First-principles data

RPBE//rev-vdW-DF2 gives dissociation of adsorbed N2H4 into 2 NH2* on Rh(211) precovered with 1.7 EtCp nm⁻² (simulation cell of 1.78 nm² in the surface plane) (remark: not checked against measurements) a reaction energy (each species adsorbed separately) of -2.27 eV. RPBE//rev-vdW-DF2 predicts that the reaction H2O* → OH* + H* on Ru(0001) precovered with 6.9 CH3 per nm² (1.02 nm² cell) (remark: not checked against measurements) has a reaction energy (each species adsorbed separately) of -0.14 eV.